At the HSE06 level, Ga on Si's site next to interstitial H in 4H-SiC (space group P63mc) (4H polytype, charge -1, spin 1/2, on the quasi-cubic site of Si, about Cs symmetry, nucleus: Si with 4 C at 1.85 to 1.90 Å, 3.9 Å from the atom with the most spin, mean of 2 alike) (remark: this charge is never the stable one; the isotropic part lacks core polarization) shows a weakest principal silicon-29 hyperfine coupling of -28.7 MHz, a ²⁹Si hyperfine parameter A$_2$ (principal values ordered by magnitude) of -28.9 MHz and a ²⁹Si principal hyperfine coupling constant of largest magnitude of -40.9 MHz.
According to HSE06, a pair made of N-site C and Si on the N site in beta-Si$_3$N$_4$ (charge +1, spin 1/2, on the N site with 3 Si at a mean 1.73 Å and the N site with 3 Si at a mean 1.73 Å, about C1 symmetry, nucleus: Si with 3 N at 1.71 to 1.72 Å and 1 Si at 2.21 Å, 2.21 Å from the atom with the most spin) (remark: this charge is never the stable one; the isotropic part lacks core polarization) has a weakest principal silicon-29 hyperfine coupling of -15.4 MHz, a ²⁹Si hyperfine parameter A$_2$ (principal values ordered by magnitude) of -16.1 MHz and a ²⁹Si principal hyperfine coupling constant of largest magnitude of -30.6 MHz.